DFT results

RPBE ΔSCF on r²SCAN+rVV10 geometries gives a C atom (in C14H18Ru; bonded to 2 C and Ru, and to Ru of the surface) of reacted Ru(EtCp)2 (rearranged) on bare (0001)-oriented ruthenium surface (surface coverage 0.99 nm⁻²) (remark: not checked against measurements; other products may be lower) a core-level C 1s binding-energy shift (relative to C bonded to H, 2 C and Ru in gaseous Ru(EtCp)2, the higher in binding energy of 2 such, after adding the adsorbate-free surface's work function) of -1.09 eV. HSE06 ΔSCF on r²SCAN+rVV10 geometries gives a C atom (in C2H5S; bonded to 2 H, C and S) of reacted EtSH (split into C2H5S (on Hf) and H (on O)) on bare amorphous HfO2 (coverage 0.84 per nm²) (remark: not checked against measurements; one small patch, and a learned potential made the glass; other products may be lower) a C 1s XPS binding-energy shift relative to C bonded to 2 H, C and S in gas-phase C2H5SH of -1.69 eV. r²SCAN ΔSCF on r²SCAN+rVV10 geometries predicts that a C atom (in C13H17HfO4; bonded to H, 2 C and Hf; C-C 1.48 to 1.54 Å, C-Hf 2.29 Å) of the adsorbed product of the step O-Hf(MeCp)2(OMe)* + O3 → O-Hf(MeCp)(OMe)(MeCpO3)* (earlier: Hf(MeCp)2Me(OMe) binds at O-H and loses Me as CH4) on hydroxylated α-cristobalite SiO2(101) (single silanols, 4.9 OH/nm²) (surface coverage 0.61 nm⁻²) (remark: not checked against measurements; the product may have lower forms) has a core-level C 1s binding-energy shift (relative to C bonded to H, 2 C and Hf in gaseous Hf(MeCp)2Me(OMe), a mean over 4 such atoms) of -0.56 eV, an initial-state part of the C 1s shift (relative to C bonded to H, 2 C and Hf in gaseous Hf(MeCp)2Me(OMe), a mean over 4 such atoms) of 0.06 eV and a final-state (screening) part of the C 1s shift (relative to C bonded to H, 2 C and Hf in gaseous Hf(MeCp)2Me(OMe), a mean over 4 such atoms) of -0.62 eV. RPBE ΔSCF on r²SCAN+rVV10 geometries predicts that a C atom (in C4MoO4; bonded to O and Mo, and to 3 Ti of the surface; one of 3 alike) of reacted Mo(CO)6 (split into C4MoO4 (on Ti), C (on Ti), O (on Ti) and CO (on Ti)) on bare (0001)-oriented titanium surface (surface coverage 0.84 nm⁻²) (remark: not checked against measurements; other products may be lower) has a C 1s core-level shift (work function of the adsorbate-free surface added) with respect to C bound to O and Mo in gaseous molybdenum hexacarbonyl of -4.71 eV. r²SCAN ΔSCF on r²SCAN+rVV10 geometries gives a C atom (in C5HF6O2, which has no bond to the surface; bonded to O and 2 C; one of 2 alike) of reacted hexafluoroacetylacetone (enol) (split into C5HF6O2 (with no bond to the surface) and H (on N)) on a-Si2N2O with 1.7 NH2/nm², 3.4 OH/nm² and 3.4 NH/nm² (surface coverage 0.85 nm⁻²) (remark: not checked against measurements; one small patch, and a learned potential made the glass; the surface is metastable, as it has a lower form; other products may be lower) a core-level C 1s binding-energy shift (relative to C bonded to O and 2 C in gaseous Hhfac, a mean over 2 such atoms) of -2.67 eV, an initial-state part of the C 1s shift (relative to C bonded to O and 2 C in gaseous Hhfac, a mean over 2 such atoms) of -1.61 eV and a final-state (screening) part of the C 1s shift (relative to C bonded to O and 2 C in gaseous Hhfac, a mean over 2 such atoms) of -1.06 eV. PBEsol ΔSCF on r²SCAN+rVV10 geometries gives a C atom (in C6MoO5; bonded to O and Mo; one of 5 alike) of reacted Mo(CO)6 (split into C6MoO5 (on Al) and O (on Al)) on bare (111)-oriented aluminum surface (surface coverage 0.91 nm⁻²) (remark: not checked against measurements; other products may be lower) a C 1s core-level shift (work function of the adsorbate-free surface added) with respect to C bound to O and Mo in gaseous molybdenum hexacarbonyl of -3.14 eV. PBEsol ΔSCF on r²SCAN+rVV10 geometries predicts that a C atom (bonded to 3 H and Si; one of 6 alike) of intact adsorbed SiMe3(NHSiMe3) on bare Ge(100), with buckled dimers (p(2×2)) (coverage 0.78 per nm²) (remark: not checked against measurements) has a core-level C 1s binding-energy shift (relative to C bonded to 3 H and Si in gaseous SiMe3(NHSiMe3)) of -0.21 eV. PBEsol ΔSCF on r²SCAN+rVV10 geometries predicts that a C atom (in C2H5Zn; bonded to 2 H, C and Zn) of the adsorbed product of the step ZnEt2 → ZnEt* + Et* on pristine InAs(110) (surface coverage 0.64 nm⁻²) (remark: not checked against measurements; the product may have lower forms) has a core-level C 1s binding-energy shift relative to C bonded to 2 H, C and Zn in gaseous ZnEt2 of -0.96 eV. RPBE ΔSCF on r²SCAN+rVV10 geometries predicts that a C atom (bonded to H, 2 C and Ir; one of 5 alike) of intact adsorbed (1,3-cyclohexadiene)(methylcyclopentadienyl)iridium on bare (111)-oriented copper surface (surface coverage 0.67 nm⁻²) (remark: not checked against measurements; partly dissociated, with a bond stretched by over 18%) has a core-level C 1s binding-energy shift (relative to C bonded to H, 2 C and Ir in gaseous Ir(MeCp)(chd), a mean over 5 such atoms, after adding the adsorbate-free surface's work function) of -0.93 eV. PBEsol ΔSCF on r²SCAN+rVV10 geometries predicts that a C atom (bonded to 3 H and Al; C-Al 1.94 Å) of intact adsorbed AlHMe2 on bare Ir(111) (coverage 0.98 per nm²) (remark: not checked against measurements; at best metastable, as a reacted form is lower) has a core-level C 1s binding-energy shift (relative to C bonded to 3 H and Al in gaseous AlHMe2, after adding the adsorbate-free surface's work function) of -0.86 eV. PBEsol ΔSCF on r²SCAN+rVV10 geometries gives a C atom (bonded to 3 H and N; one of 6 alike) of intact adsorbed HfCp(NMe2)3 on OH-terminated m-ZrO2(-111) (4.5 bridging OH nm⁻²) (surface coverage 0.75 nm⁻²) (remark: not checked against measurements; partly dissociated, with a bond stretched by over 18%; at best metastable, as a reacted form is lower; a bond of the surface opens) a C 1s binding energy shift vs. C bound to 3 H and N in HfCp(NMe2)3 vapor of -1.14 eV. PBEsol ΔSCF on r²SCAN+rVV10 geometries gives a C atom (in C12H29N3Ta; bonded to 3 H and C; one of 7 alike) of the adsorbed product of the step O-H* + Ta(NtBu)(NEt2)3 → O-Ta(NtBu)(NEt2)2* + HNEt2 on hydroxylated α-Al2O3(0001), with 15.3 bridging OH per nm² (coverage 0.73 per nm²) (remark: not checked against measurements; the product may have lower forms) a core-level C 1s binding-energy shift (relative to C bonded to 3 H and C in gaseous Ta(NtBu)(NEt2)3, C-C 1.53 Å) of -1.00 eV.